Formula & Case & Theory & Remark & Energy relative to AbA BaB stacking [meV per unit cell] & Interlayer separation measured between the facing planes of atoms [angstrom] \\
\hline
a bilayer of H-WSTe (Te-W-S from the bottom) on H-WSTe (S-W-Te from the bottom) in AbA AcA stacking & sites lettered from the bottom, anions in capitals & optB86b-vdW & not checked against measurements; sensitive to the choice of valence shells & 85.63 & 4.136 \\